Q: What does LAK on r2SCAN geometries give for an O atom (bonded to 1 In and 3 Zn; 3.52 Å from the defect) at an O vacancy holding one H (charge +1; as H on metal; the missing O was bonded to 1 Ga and 2 Zn; nearest metals Zn at 2.1 Å, Ga at 2.2 Å, Zn at 2.5 Å, Zn at 3.3 Å and Ga at 3.8 Å) in amorphous InGaZnO4 of low density (5.53 g/cm³) (remark: such values missed their lab check; a learned potential made the glass; includes a lasting rearrangement of the glass)?
A: The C_Q(¹⁷O) is 1.52 MHz.